Simulation summary

germanium (Ge), v_Ge-H_i pair, at the measured lattice, charge 0, spin 1/2, about Cs symmetry, nucleus: Ge with 4 Ge at 2.45 to 2.47 Å, 4.17 Å from the atom with the most spin, mean of 2 alike / DFT-HSE06 (remark: probably depends on the cell's size; sensitive to the k-mesh; rough, as it's sensitive to the k-mesh; the isotropic part lacks core polarization) / ⁷³Ge Fermi contact hyperfine interaction: -6.89 MHz / b(⁷³Ge) (hyperfine tensor with A∥ = a + 2b): -2.51 MHz
tetragonal germanium oxide, Tc_Ge center, charge +1, spin 1, about C2h symmetry, nucleus: Ge with 6 O at 1.85 to 1.91 Å, 2.93 Å from the atom with the most spin, mean of 2 alike / r2SCAN on HSE06 geometries (remark: the ground state is unsure; the isotropic part lacks core polarization) / ⁷³Ge Fermi contact hyperfine interaction: -18.8 MHz / b(⁷³Ge) (hyperfine tensor with A∥ = a + 2b): -0.50 MHz